Computed values

## Re adatom on freestanding h-BN monolayer with one B vacancy and 3 O substituents on its rim
r2SCAN+rVV10 results
remark: this method missed its lab check
adsorption energy at the most stable site relative to bulk Re, negative if more stable than the bulk: 7.41 eV
most favorable site energy, adatom on the perfect sheet as reference: -0.32 eV

## cobalt disilicide (Fm$\bar{3}$m), off-center O_Co
DFT-PBEsol results
remark: not checked against measurements
formation energy relative to the most stable O site in the extreme Co-rich limit, where a native defect has zero formation energy: 0.10 eV
formation energy relative to the most stable O site in the extreme Si-rich limit, where a native defect has zero formation energy: 0.00 eV
E$_{f}$ − E$_{f}$,min for O sites at mid-range chemical potentials: 0.00 eV